Computed values

Compound; Space group; System; Functional; Remark; Result
Ba2S3Y; -; (10-10)-oriented slab, about 14 Å thick, orientation given in the ordered crystal's axes, with lead in place of the outermost barium; r²SCAN; -; DOS near EF (about ±0.2 eV) 0.335 states/eV per atom
PdPt2Sb2; R-3m; -; HSEsol; -; DOS near EF (about ±0.2 eV) 0.306 states/eV per atom
AlBa2; C2/m; -; GGA-PBEsol; -; DOS near EF (about ±0.2 eV) 1.489 states/eV per atom
Co7Ga3; C2/m; (010) surface plane, 8.1 Å thick layer; r²SCAN; -; "DOS near EF (about ±0.2 eV) 0.485 states/eV per atom; spin polarization near EF -30.90 %; maximum local spin moment 2.170 μ_B"
C4MoNb2Ti; I-4m2; (100) surface plane, 11.0 Å thick layer; r²SCAN; -; DOS near EF (about ±0.2 eV) 0.407 states/eV per atom
BaCuSr2; R-3m; (11-20) surface plane, 6.5 Å thick layer; HSE; -; DOS near EF (about ±0.2 eV) 1.128 states/eV per atom
SSc3Se2; Immm; (100) surface plane, 5.6 Å thick layer; GGA-PBEsol; -; DOS near EF (about ±0.2 eV) 0.583 states/eV per atom
Ti2InN; P63/mmc; (10-10) surface, 13.2 Å film; GGA-PBEsol; -; DOS near EF (about ±0.2 eV) 0.824 states/eV per atom
AsCa2Cu2P; P-6m2; -; GGA-PBEsol; -; "DOS near EF (about ±0.2 eV) 0.164 states/eV per atom; GH 50.77 GPa; VRH Young's modulus 124.5 GPa; single-crystal elastic constant C11 187.5 GPa; single-crystal elastic constant C12 52.48 GPa; single-crystal elastic constant C13 39.12 GPa"
Ag8ScZn2; -; (110)-oriented slab, about 8 Å thick, orientation given in the ordered crystal's axes, with cadmium in place of the outermost silver; r²SCAN; -; DOS near EF (about ±0.2 eV) 0.420 states/eV per atom
Al3Cu4W; P4/mmm; (110) surface plane, 7.8 Å thick layer; r²SCAN; -; DOS near EF (about ±0.2 eV) 0.257 states/eV per atom
InPd2Sb; P2_1/c; (001) surface plane, 9.2 Å thick layer; LDA; -; DOS near EF (about ±0.2 eV) 0.403 states/eV per atom
MgY3Ir3Zn2; Amm2; -; r²SCAN+SOC; -; DOS near EF (about ±0.2 eV) 0.481 states/eV per atom
NbTi; P4/nmm; -; mBEEF; -; "DOS near EF (about ±0.2 eV) 1.625 states/eV per atom; Fermi-surface average of vF 3.325 10⁵ m/s"
AuGaZn2; P4/mmm; (110) surface plane, 9.8 Å thick layer; HSE12; -; DOS near EF (about ±0.2 eV) 0.194 states/eV per atom
Ba2AgCu; R3m; (11-20) surface, 6.9 Å film; r²SCAN+SOC; -; DOS near EF (about ±0.2 eV) 0.719 states/eV per atom
Co2RhSc3; P4/mmm; -; HSE; doubtful; DOS near EF (about ±0.2 eV) 0.276 states/eV per atom
AsGa3InSb3; Cm; (010) surface plane, 11.0 Å thick layer; r²SCAN; -; DOS near EF (about ±0.2 eV) 0.398 states/eV per atom
MnSc2Si2Ti; P-4m2; (001) surface plane, 21.1 Å thick layer; GGA-PBEsol; -; "DOS near EF (about ±0.2 eV) 0.877 states/eV per atom; spin polarization near EF -8.22 %; maximum local spin moment 1.588 μ_B"
In2SnTi5; I4/mmm; (100) surface plane, 4.1 Å thick layer; LDA; -; DOS near EF (about ±0.2 eV) 1.605 states/eV per atom
HfTe2; R-3m; 2D form, 1L; GAM; -; DOS near EF (about ±0.2 eV) 0.281 states/eV per atom
Nb6PdV; I4/mmm; (100) surface plane, 11.4 Å thick layer; GGA-PBEsol; -; DOS near EF (about ±0.2 eV) 1.101 states/eV per atom
Ge2IrMg4Rh; P-6m2; -; r²SCAN+SOC; -; DOS near EF (about ±0.2 eV) 0.284 states/eV per atom
Al5Co2CuRu2; P4/mmm; (110) surface plane, 8.4 Å thick layer; r²SCAN; -; DOS near EF (about ±0.2 eV) 0.578 states/eV per atom